{"formula": "GaS5SrTa", "sg": "C2/c", "xc": "DFT (PBEsol)", "remark": "without LO-TO splitting", "top zone-centre optical mode [1/cm]": 467}
{"formula": "LaZn2GaAl", "sg": "Imm2", "xc": "DFT (PBEsol)", "cell volume per atom [Å^3/atom]": 19.1}
{"formula": "Al3AsInSb3", "sg": "Amm2", "xc": "MACE-MPA-0 (machine-learned potential)", "Debye temperature from elastic constants [K]": 249.1}
{"formula": "Au2GaRuSc4", "sg": "R-3m", "xc": "AM05", "average DOS within approximately ±0.2 eV of the Fermi level [states/eV per atom]": 0.646}
{"formula": "NbTiZn4", "sg": "F-43m", "case": "under biaxial strain of -3% in the (001) plane", "xc": "PBEsol+DMFT", "largest lasting magnetic moment of any d shell in the paramagnetic regime [μ_B]": 0.404, "largest unscreened (instantaneous) d-shell local moment [μ_B]": 1.835, "mass enhancement factor": 1.267}
{"formula": "BrI3La2O4Y2", "sg": "I4mm", "xc": "optB88-vdW", "conduction-band effective mass [m_0]": 1.07}
{"formula": "C2CsPdRb", "sg": "P3m1", "xc": "HISS+SOC", "calculated Eg (direct) [eV]": 2.859}
{"formula": "Na4Si3Ge", "sg": "Pmm2", "case": "-0.5% biaxial strain in the (010) plane", "xc": "PET-OMAD-S (machine-learned potential)", "ΔE vs. the undeformed cell [meV atom⁻¹]": 0.319, "mean in-plane stress σ∥ (positive = tensile) [GPa]": -0.431}
{"formula": "Pb2SrTe3", "sg": "P-3m1", "xc": "PET-OMat-S (machine-learned potential)", "cell volume per atom [Å^3/atom]": 36.5}
{"formula": "CsRbF4", "sg": "I41/amd", "xc": "r2SCAN meta-GGA", "mass density [g/cm^3]": 4.231, "mean nearest-neighbour distance [angstrom]": 2.245, "cell parameter a [angstrom]": 7.993, "c lattice constant [angstrom]": 14.47}
{"formula": "Ir5Mn2Rh5", "sg": "Pmmm", "case": "+3% shear, axes [010] and [100]", "xc": "DFT (PBEsol)", "calculated electronic band gap [eV]": 0.00}
{"formula": "B2Fe3U", "sg": "P6/mmm", "case": "under biaxial strain of +3% in the (0001) plane", "xc": "r2SCAN meta-GGA", "minimum optical phonon frequency ω_min at the Γ point (imaginary modes negative) [1/cm]": 26.62}
{"formula": "AlGa4Ir", "sg": "I4/mcm", "case": "under biaxial strain of -3.6% in the (001) plane", "xc": "r2SCAN meta-GGA", "out-of-plane strain ε⊥ for the (001) orientation [%]": 2.916}
{"formula": "Ba2SrCaTe4", "sg": "P2/m", "xc": "PET-OMat-S (machine-learned potential)", "heat of formation [eV per atom]": -1.73}
{"formula": "O4Sn2Zr", "sg": "P42/mbc", "xc": "MACE-MPA-0 (machine-learned potential)", "remark": "without LO-TO splitting", "top zone-centre optical mode [1/cm]": 573}
{"formula": "Ge2H7N3O2", "sg": "P-1", "xc": "rVV10", "G_VRH [GPa]": 6.83, "VRH Young's modulus [GPa]": 17.88, "Poisson's ratio (Voigt–Reuss–Hill average)": 0.308}
{"formula": "Ag6AlTi", "sg": "Pmm2", "xc": "PET-OMat-S (machine-learned potential)", "G_VRH [GPa]": 26.80, "VRH Young's modulus [GPa]": 73.59, "Poisson's ratio (Voigt–Reuss–Hill average)": 0.373, "polycrystalline longitudinal elastic wave velocity vl [km/s]": 3.896, "transverse acoustic velocity vT in polycrystalline form [km/s]": 1.753, "Debye temperature from elastic constants [K]": 228.1}
{"formula": "In3SiSn4", "sg": "Cmmm", "xc": "PET-OMAD-S (machine-learned potential)", "remark": "doubtful", "cell volume per atom [Å^3/atom]": 24.7}
{"formula": "Ir2MnSn4", "sg": "R-3m", "xc": "BEEF-vdW", "remark": "not the ground state", "average DOS within approximately ±0.2 eV of the Fermi level [states/eV per atom]": 0.443, "spin polarisation near the Fermi level [%]": -17.14, "highest spin moment of any atom [μ_B]": 3.594}
{"formula": "Cr2Cu2Pb2S5Te", "sg": "Pm", "xc": "DFT-LDA", "magnetic moment per atom [μ_B/atom]": 0.50}
{"formula": "AlMnNi5", "sg": "P4/mmm", "xc": "DFT (PBEsol)", "remark": "not the ground state", "cell parameter a [angstrom]": 3.489, "c lattice constant [angstrom]": 6.763, "mass density [g/cm^3]": 7.573, "mean nearest-neighbour distance [angstrom]": 2.420}
{"formula": "Na2IrF6", "sg": "P-31m", "case": "at 5 GPa", "xc": "DFT (PBEsol)", "cell volume per atom [Å^3/atom]": 12.3}
{"formula": "ReTi8", "sg": "I4/mmm", "xc": "HSE06 hybrid DFT", "heat of formation [eV per atom]": 0.01}
{"formula": "S4SnW", "sg": "P-4m2", "xc": "PET-OMat-S (machine-learned potential)", "K0 [GPa]": 55}